Within optB88-vdW//rev-vdW-DF2, the reaction Ir(acac)* → Ir* + acac* on Ir(111) (acac: acetylacetonate) (remark: the same calculation in rev-vdW-DF2 missed its lab check) is found to have an activation barrier relative to the adsorbed reactant of 1.15 eV.
Within rev-vdW-DF2, the reaction Ru(cymene)(tmm)* → Ru(cyclo[C(CH(CH3)2)CHCHC(CH2)CHCH])(tmm)* + H* on Ru(0001) (cymene: p-cymene, tmm: trimethylenemethane) (remark: this method missed its lab check) is found to have an activation barrier relative to the adsorbed reactant of 0.33 eV and an energy of the activated complex relative to the reactant in the gas phase of -1.46 eV.
Within optB88-vdW//rev-vdW-DF2, the bond-breaking step MoO2Br2* → MoOBr2* + O* on bromine-precovered molybdenum (110), 5.3 Br nm⁻² (1.12 nm² surface supercell) (remark: the same calculation in rev-vdW-DF2 missed its lab check on clean surfaces' barriers; the layer rearranges into a higher form than its reference, and a lower one may exist; the saddle has no imaginary mode on a rigid slab) is found to have an activation barrier relative to the adsorbed reactant of 0.10 eV.